- orthorhombic YTaBi2O8 [Cmm2]: DFT-PBEsol (remark: doubtful: the cells may differ in a second way, such as a distortion that only some of them made, so their differences needn't come from the stated change) relative energy E_rel (reference: Cmmm ordering) -11.77 meV/atom
- Pd6NiGa [P4/mmm]: DFT-r2SCAN heat of formation -0.2 eV atom⁻¹
- triclinic SrVSbO6 [P-1], ordering with P-1 symmetry, 67% of pairs unlike: r²SCAN0 lowest photon energy hν with α ≥ 10 μm⁻¹ 4.807 eV, 589 nm reflectivity 10.66 %, real refractive index (589 nm) 1.970, absorption index k at 589 nm 0.000, real refractive index (193 nm) 2.183, absorption index k at 193 nm 0.673
- tetragonal La2Pt3ZnSb4 [P-4m2]: DFT-PBEsol electronic DOS in a window of about ±0.2 eV centered on the Fermi energy 0.268 states/eV per atom
- tetragonal Ta4N5 [I4/m]: CHGNet 0.3.0 (machine-learned potential) volume per atom 11 Å3/atom
- rhombohedral La4CuAg2Ga [R-3m]: SevenNet-l3i5 (machine-learned potential) stiffness matrix element C44 12.70 GPa, ν_H 0.370, longitudinal sound speed in the polycrystalline material 3.058 km s⁻¹, aggregate shear-wave velocity V_S 1.388 km s⁻¹, Θ_D (elastic) 155.4 K
- Sr6IrO [P-31m]: HISS electronic DOS in a window of about ±0.2 eV centered on the Fermi energy 0.561 states/eV per atom
- monoclinic ZnHgAs2P2 [C2], ordering with C2 symmetry, 83% of pairs unlike: SCAN+rVV10 (remark: doubtful: it includes the strain energy of another functional's geometry) E_rel (reference: C2 ordering, 67% unlike pairs) 17.59 meV/atom
- tetragonal GdAgOS [P4/nmm]: DFT-HSE06 calculated bandgap energy 2.1 eV
- tetragonal BaLaTi2O6 [P4/mmm], at 15 GPa: SCAN electronic DOS in a window of about ±0.2 eV centered on the Fermi energy 0.246 states/eV per atom
- orthorhombic Hf11Mo [Immm]: SOGGA11 volume per atom 23 Å3/atom
- rhombohedral ZrTiV3Ni [R3m]: PET-OMat-S (machine-learned potential) heat of formation -0.1 eV atom⁻¹